Calculated properties

GGA-PBEsol gives CdB2PbO6 (No. 148) a directional harmonic mean hole mass ⟨1/mh*⟩⁻¹ of 1.496 m₀, a GH of 49.44 GPa, an isotropic Young's modulus in the Voigt–Reuss–Hill (VRH) scheme of 131.3 GPa, a C11 of 242.6 GPa and a C12 of 113.4 GPa.

r²SCAN gives CaNbSbO6 (No. 8) (remark: doubtful) a directional harmonic mean hole mass ⟨1/mh*⟩⁻¹ of 3.320 m₀.

r²SCAN gives Ag2ZnSnTe4 (I-4) a directional harmonic mean hole mass ⟨1/mh*⟩⁻¹ of 0.139 m₀.

OFR2 predicts that LaRuBiO6 (P312) has a directional harmonic mean hole mass ⟨1/mh*⟩⁻¹ of 1.836 m₀ and a maximum site-projected spin moment of 1.526 μ_B.

MS2 gives CsLi2VO4 (No. 121) (remark: doubtful) a directional harmonic mean hole mass ⟨1/mh*⟩⁻¹ of 1.414 m₀.

GGA-PBEsol gives LiCd2AlS4 (I-42m) a directional harmonic mean hole mass ⟨1/mh*⟩⁻¹ of 0.506 m₀, a GH of 19.15 GPa, an isotropic Young's modulus in the Voigt–Reuss–Hill (VRH) scheme of 51.21 GPa, a C11 of 69.52 GPa and a C12 of 41.81 GPa.

HSE gives Mg2InPN4 (No. 31) (remark: doubtful) a directional harmonic mean hole mass ⟨1/mh*⟩⁻¹ of 1.397 m₀.

r²SCAN gives Sr2AuO2F (No. 166) (remark: doubtful) a directional harmonic mean hole mass ⟨1/mh*⟩⁻¹ of 5.629 m₀.